r2SCAN meta-GGA predicts that the (11-20) Y<sub>2</sub>RhZn<sub>6</sub> surface in P-3m1 (11.1 Å film) has a surface energy γ of 1.3 J m⁻².
SevenNet-l3i5 (machine-learned potential) predicts that the (100) Ba<sub>3</sub>LaO<sub>4</sub> surface in I4/mmm (8.0 Å film) has a surface energy γ of 0.1 J m⁻².
HSE06 hybrid DFT predicts that the (110) surface of FeRhPdZn in F-43m (6.3 Å film) (remark: doubtful: it includes the strain energy of another functional's geometry) has a surface energy γ of 1.6 J m⁻².
HSE06 hybrid DFT predicts that the (11-20) Ti<sub>3</sub>NbC<sub>2</sub>N<sub>2</sub> surface in R3m (6.1 Å film) (remark: doubtful: it includes the strain energy of another functional's geometry) has a surface energy γ of 3.2 J m⁻².
DFT (PBEsol) gives the (100) surface of CaLa2Ru in C2/m (12.6 Å film) a surface energy γ of 0.5 J m⁻².
DFT-LDA predicts that the (0001) In<sub>2</sub>Se surface in P6<sub>3</sub>/mmc (5.6 Å film) (remark: doubtful: it includes the strain energy of another functional's geometry) has a surface energy γ of 0.4 J m⁻².
DFT (PBEsol) gives the (100) KMnCl<sub>3</sub> surface in P4/mbm (10.3 Å film) (remark: not the ground state) a surface energy γ of 0.2 J m⁻².
DFT (PBEsol) gives the (100) Zr<sub>2</sub>AuAg surface in I4/mmm (8.5 Å film) a surface energy γ of 1.6 J m⁻².
HISS gives the (100) Ti<sub>3</sub>C surface in Immm (9.1 Å film) (remark: doubtful: it includes the strain energy of another functional's geometry) a surface energy γ of 2.8 J m⁻².
r2SCAN meta-GGA predicts that the (11-20) Ba<sub>2</sub>Rh surface in P-3m1 (11.1 Å film) has a surface energy γ of 0.3 J m⁻².
r2SCAN meta-GGA predicts that the (010) Rh<sub>4</sub>NiZn surface in C2/m (15.7 Å film) has a surface energy γ of 2.6 J m⁻².
r2SCAN meta-GGA gives the (010) Sr<sub>2</sub>CeO<sub>4</sub> surface in Pbam (15.4 Å film) a surface energy γ of 1.0 J m⁻².
HSE06 hybrid DFT predicts that the (001) surface of Ta4NbC4 in I4/m (4.4 Å film) (remark: doubtful: it includes the strain energy of another functional's geometry) has a surface energy γ of 2.2 J m⁻².
DFT (PBEsol) predicts that the (010) Ag<sub>3</sub>MnF<sub>7</sub> surface in Cm (3.5 Å film) has a surface energy γ of 0.4 J m⁻².
r2SCAN+D3(BJ)-ATM gives the (11-20) surface of SrZn2F6 in P-31m (5.3 Å film) a surface energy γ of 0.6 J m⁻².
PET-MAD-S 1.6 (machine-learned potential) predicts that the (100) Rb<sub>2</sub>MgCl<sub>2</sub>Br<sub>2</sub> surface in I4/mmm (12.5 Å film) has a surface energy γ of 0.3 J m⁻².
PET-OMat-S (machine-learned potential) gives the (110) surface of Y5Sc4Rh4 in I4/m (8.3 Å film) a surface energy γ of 1.0 J m⁻².
DFT-LDA predicts that the (110) Ti<sub>2</sub>WAl surface in P4/mmm (11.4 Å film) (remark: doubtful: it includes the strain energy of another functional's geometry) has a surface energy γ of 2.5 J m⁻².
DFT-LDA predicts that the (001) TiV surface in P4/nmm (6.4 Å film) (remark: doubtful: it includes the strain energy of another functional's geometry) has a surface energy γ of 1.6 J m⁻².
PET-OMat-S (machine-learned potential) predicts that the (11-20) Ca<sub>3</sub>STe<sub>2</sub> surface in P-3m1 (4.3 Å film) has a surface energy γ of 0.5 J m⁻².
r2SCAN meta-GGA predicts that the (10-10) Ti<sub>3</sub>Pd<sub>4</sub>In<sub>2</sub> surface in P-3m1 (11.5 Å film) has a surface energy γ of 1.6 J m⁻².
r2SCAN+D3(BJ)-ATM+SOC predicts that the (001) PdHg surface in P2<sub>1</sub>3 (13.0 Å film) (remark: doubtful: it includes the strain energy of another functional's geometry) has a surface energy γ of 1.0 J m⁻².
r2SCAN+SOC predicts that the (101) Sc<sub>2</sub>Cu<sub>2</sub>Bi surface in P4/mbm (5.0 Å film) (remark: doubtful: it includes the strain energy of another functional's geometry) has a surface energy γ of 1.3 J m⁻².
WC predicts that the (110) V<sub>2</sub>MoMn surface in F-43m (4.2 Å film) (remark: doubtful: it includes the strain energy of another functional's geometry) has a surface energy γ of 3.1 J m⁻².